Computed values

Calculations on a neutral vacancy on the Ga sublattice in FeGaInO4 (space group Imma, orthorhombic) (28-atom supercell) with PBEsol+DMFT yield a largest lasting moment of a d shell in the paramagnet of 4.750 μB and a largest instantaneous moment of a d shell of 4.774 μB.